First-principles data

Q: What does DFT-r2SCAN give for Hf11Al3B16 (space group P-6m2) (element: Al)?
A: The γ (most stable face and termination) is 1.84 J/m2, the work function of the most stable termination of the lowest-energy surface is 4.16 eV and the Al fraction of the lowest-energy surface in top view is 93 %.

Task: estimate the DFT-HSE06 result for CdF7PmSr (space group #2) (remark: 4f levels left out).
Answer: calculated VBM–CBM gap 6.0 eV

Task: estimate the HSE06 with spin-orbit coupling result for K2O3Sn2 (space group #199).
Answer: calculated VBM–CBM gap 1.7 eV

Task: estimate the r2SCAN+rVV10 result for As2Cu3In5Se6 (space group #217).
Answer: average surface energy of the equilibrium crystal shape 0.57 J/m2, percentage area of the main crystallographic form in the equilibrium habit 100 %, flatness of the minimum-surface-energy crystal shape 1, elongation of the Wulff shape 1, sphericity of the Wulff shape 0.90 and energy of formation of a 5 nm nanocrystal -0.368 eV atom⁻¹